Simulation summary

formula, symmetry, case, functional, calculated E_gap [eV], experimental value
HfO6Pb2Sn, I4mm, at 6 GPa, DFT-LDA, 2.42, -
anatase TiO2, I41/amd, -, mBJ, 3.19, "band gap 3.3 eV (anatase, approximate value)"